First-principles data

Q: What does r²SCAN give for Rh₂Ba₆S (R-3)?
A: The main component Vzz of the EFG tensor at S is -1.00 ×10²¹ V/m², the asymmetry parameter η of the S EFG tensor is 0.00, the size of the S NMR quadrupolar coupling CQ is 1.67 MHz and the highest-frequency S NQR line is 0.835 MHz.

Q: What does r²SCAN+rVV10 give for ThCaBr₆ (Pmma)?
A: The main component Vzz of the EFG tensor at Ca is -1.26 ×10²¹ V/m², the asymmetry parameter η of the Ca EFG tensor is 0.29, the size of the Ca NMR quadrupolar coupling CQ is 1.24 MHz, the highest-frequency Ca NQR line is 0.264 MHz, the main component Vzz of the EFG tensor at Th is 19.7 ×10²¹ V/m² and the asymmetry parameter η of the Th EFG tensor is 0.37.

Task: estimate the r²SCAN+rVV10 result for TiRb₂TeSe₂ (Cmcm).
Answer: main component Vzz of the EFG tensor at Rb 3.43 ×10²¹ V/m², asymmetry parameter η of the Rb EFG tensor 0.72, size of the Rb NMR quadrupolar coupling CQ 11.1 MHz, highest-frequency Rb NQR line 6.00 MHz, main component Vzz of the EFG tensor at Ti 2.46 ×10²¹ V/m² and asymmetry parameter η of the Ti EFG tensor 0.67

Q: What does r²SCAN+rVV10 give for HfGaCsCl₆ (P-31c)?
A: The main component Vzz of the EFG tensor at Cs is -1.58 ×10²¹ V/m², the asymmetry parameter η of the Cs EFG tensor is 0.00, the size of the Cs NMR quadrupolar coupling CQ is 0.131 MHz, the highest-frequency Cs NQR line is 0.028 MHz, the main component Vzz of the EFG tensor at Ga is 1.00 ×10²¹ V/m² and the asymmetry parameter η of the Ga EFG tensor is 0.00.

Q: What does r²SCAN give for Mg3CrHf2N6 (C2/m)?
A: The main component Vzz of the EFG tensor at Cr is 2.80 ×10²¹ V/m², the asymmetry parameter η of the Cr EFG tensor is 0.66, the size of the Cr NMR quadrupolar coupling CQ is 10.2 MHz, the highest-frequency Cr NQR line is 5.44 MHz, the main component Vzz of the EFG tensor at Hf is -3.77 ×10²¹ V/m² and the asymmetry parameter η of the Hf EFG tensor is 0.66.

Q: What does r²SCAN give for AlRh₃Sc₄ (P4/mmm)?
A: The main component Vzz of the EFG tensor at Sc is 0.87 ×10²¹ V/m², the asymmetry parameter η of the Sc EFG tensor is 0.12, the size of the Sc NMR quadrupolar coupling CQ is 4.64 MHz, the highest-frequency Sc NQR line is 0.993 MHz, the main component Vzz of the EFG tensor at Al is 0.15 ×10²¹ V/m² and the asymmetry parameter η of the Al EFG tensor is 0.00.

Task: estimate the r²SCAN result for AlFeIr₂ (P4/mmm).
Answer: main component Vzz of the EFG tensor at Fe 1.11 ×10²¹ V/m², asymmetry parameter η of the Fe EFG tensor 0.00, main component Vzz of the EFG tensor at Al 0.35 ×10²¹ V/m², asymmetry parameter η of the Al EFG tensor 0.00, size of the Al NMR quadrupolar coupling CQ 1.23 MHz and highest-frequency Al NQR line 0.369 MHz

Q: What does r²SCAN+rVV10 give for C9H10N2OS (P21)?
A: The main component Vzz of the EFG tensor at O is 14.3 ×10²¹ V/m², the asymmetry parameter η of the O EFG tensor is 0.09, the size of the O NMR quadrupolar coupling CQ is 8.87 MHz, the highest-frequency O NQR line is 2.66 MHz, the main component Vzz of the EFG tensor at S is 2.95 ×10²¹ V/m² and the asymmetry parameter η of the S EFG tensor is 0.40.